Crystal	Case	Functional	Remark	Result
bare TiN(100)	(dimethylamino)dimethyl(octyl)silane adsorbed, 1.78 nm² cell, gas at 10 Pa	transition-state theory on optB88-vdW//r2SCAN+rVV10	not checked against measurements; crowded by its periodic images	log10 of the equilibrium fractional coverage by the intact molecule, ignoring reactions (250 °C) -0.1
bare (110) face of copper	MoO2Cl2 adsorbed on a full inhibitor layer of aniline (bound by aniline → C6H6N* + ½ H2; 3.7 per nm²), less one molecule per cell,, A = 1.08 nm² per cell	r2SCAN+rVV10	not checked against measurements	molecular adsorption energy (negative if bound) -2.87 eV